- KUH$_{2}$Br$_{8}$ (P$\bar{1}$): r2SCAN+rVV10 effective mass of electrons at an angle of 4° to the crystallographic b axis 35 mₑ
- La$_{4}$FeSn$_{8}$ (Pmm2): DFT-r2SCAN La 5d partial density of states at the Fermi level per eV per La atom 0.42, La 4f partial density of states at the Fermi level per eV per La atom 0.068, Fe 3d partial density of states at the Fermi level per eV per Fe atom 0.84, Sn 5s partial density of states at the Fermi level per eV per Sn atom 0.025, Sn 5p partial density of states at the Fermi level per eV per Sn atom 0.26